Within rev-vdW-DF2, the (10-10) surface of NbW2 (space group P-3m1) (15.6 Å film) is found to have a WF of 4.43 eV. Within r²SCAN+SOC, the Sc$_{6}$RuGa$_{2}$(10$\bar{1}$0) surface (space group No. 189) (film thickness 6.6 Å) is found to have a WF of 3.42 eV. the Mn$_{3}$Ni(10$\bar{1}$0) surface (space group No. 194) (film thickness 12.8 Å) was studied in vdW-DF2, where its WF equals 5.10 eV. Within r²SCAN+rVV10, the Cu$_{2}$O$_{3}$(110) surface (space group No. 43) (film thickness 7.5 Å) is found to have a WF of 5.52 eV.